RuNa₄H₆ (#128)
functional: r2SCAN+rVV10
formation energy: -0.33 eV per atom

CsKAgNbS4 (C2/c), gap: HSE06, wavelength: 589, thickness: 500
functional: r2SCAN
calculated Kane energy of the transition across the least direct gap: 0.20 eV